First-principles data

Compound; Symmetry; Case; Theory; Calculated bandgap energy [eV]
RaTe2; C2/c; -; DFT-HSE06; 1.08
C₃In₂N₆; #12; -; HLE17; 1.56
MgLaCu2Ge2; P-3m1; on the lattice of MgLaPd2Ge2; TM; 0.00
AgInP₂SSe₅; #1; -; GW (G0W0 from PBEsol); 1.55